According to RPBE on rescaled r2SCAN geometries, a free-standing 0.43 nm thick (10-10) film of Cu2Al3 (P-3m1) (4 atomic layers, both faces Al-terminated) (remark: not checked against measurements) has a formation energy per atom relative to the bulk compound at 0 K (chemical potential of excess atoms taken from aluminum metal) of 0.475 eV atom⁻¹ and a surface energy per nominal area at 0 K (excess atoms referenced to Al metal) of 1.07 J/m².
At the r2SCAN meta-GGA level, a free-standing 0.81 nm diameter [110] nanowire of Mo3Al (Pm-3n) (24 atoms per repeat, as Al6Mo18) (remark: not checked against measurements; magnetic here, unlike the bulk, perhaps spuriously) shows an energy per atom relative to the bulk crystal at 0 K of 1.435 eV atom⁻¹ and an energy relative to bulk, normalised to the nominal surface area (T = 0 K) of 3.08 J/m².
At the RPBE on rescaled r2SCAN geometries level, a suspended (10-10)-oriented film, 1.61 nm in thickness, of TaSi2 (P6222, hexagonal) (23 atomic layers, symmetric Si termination, as-cut d_12 = 0.66 Å to the subsurface Si layer) (remark: not checked against measurements) shows an E − E_bulk per atom (0 K, μ of excess atoms set to that of diamond-cubic Si) of 0.203 eV atom⁻¹ and an excess energy per unit nominal surface area at 0 K with diamond-structure silicon as the reference for surplus atoms of 1.78 J/m².
At the RPBE on rescaled r2SCAN geometries level, an isolated [110] nanowire with a diameter of 1.16 nm, made of AuAl2 (Fm-3m, cubic) (25 atoms/cell, cell formula Al16Au9) (remark: not checked against measurements) shows a formation energy per atom relative to the bulk compound at 0 K (chemical potential of excess atoms taken from gold metal) of 0.369 eV atom⁻¹ and a surface energy per nominal area at 0 K (excess atoms referenced to Au metal) of 0.92 J/m².
According to RPBE on rescaled r2SCAN geometries, an isolated [001] nanowire with a diameter of 0.98 nm, made of Ta2Si (I4/mcm, tetragonal) (24 atoms/cell, cell formula Ta16Si8) (remark: not checked against measurements; partly reconstructed from the ideal cut) has an energy per atom relative to the bulk crystal at 0 K of 1.101 eV atom⁻¹ and an energy relative to bulk, normalised to the nominal surface area (T = 0 K) of 2.66 J/m².
According to DFT (PBEsol), a free-standing 1.8 nm thick (111) film of Ni (Fm-3m) (9 atomic layers) (remark: not checked against measurements) has an energy per atom relative to the bulk crystal at 0 K of 0.165 eV atom⁻¹ and an energy relative to bulk, normalised to the nominal surface area (T = 0 K) of 2.29 J/m².
At the RPBE on rescaled r2SCAN geometries level, a suspended (112)-oriented film, 2.28 nm in thickness, of Al3Ti (I4/mmm, tetragonal) (Al3Ti-type (D0₂₂), slab of 10 atomic layers) (remark: not checked against measurements) shows an energy per atom relative to the bulk crystal at 0 K of 0.121 eV atom⁻¹ and an energy relative to bulk, normalised to the nominal surface area (T = 0 K) of 1.39 J/m².
At the RPBE on rescaled r2SCAN geometries level, a suspended (110)-oriented film, 0.88 nm in thickness, of Os2Al3 (I4/mmm, tetragonal) (4-layer slab) (remark: not checked against measurements) shows an energy per atom relative to the bulk crystal at 0 K of 0.389 eV atom⁻¹ and an energy relative to bulk, normalised to the nominal surface area (T = 0 K) of 1.95 J/m².